Formula; Case; Functional; Remark; Result
Cl-covered AlN(10-10) at a coverage of 13.0 Cl atoms/nm², starting from the clean surface; 0.93 nm² surface cell; r2SCAN+rVV10; "a rebuilt layer, which a real surface needn't reach; from a provisional projection"; "initial-state average ICOHP of the back bonds to N left unbroken, for surface Al that gains 1 added Cl neighbors -5.91 eV; ⟨ICOHP⟩ of intact Al–N backbonds, after modification, surface Al with 1 added Cl -5.64 eV"
reconstructed clean β-Si3N4(0001) surface after replacement of 2.7 N atoms per nm² with 3 Cl each; 1.50 nm² surface cell; r2SCAN+rVV10; "a rebuilt layer, which a real surface needn't reach; from a provisional projection"; "initial-state average ICOHP of the back bonds to N left unbroken, for surface Si that gains 1 added Cl neighbors -7.54 eV; ⟨ICOHP⟩ of intact Si–N backbonds, after modification, surface Si with 1 added Cl -7.95 eV"